Computed values

initially bare W(100), after adsorbing 2.5 F per nm² (0.80 nm² cell) was studied in r²SCAN+rVV10 (remark: from a provisional projection; r2SCAN+rVV10's magnetism here may be an artefact), where its ⟨ICOHP⟩ of intact W–W back bonds, before modification, surface W sites taking up 1 added F equals -2.53 eV and its mean ICOHP of remaining tungsten–tungsten back bonds after the modification at surface W attached to 1 added F equals -2.32 eV.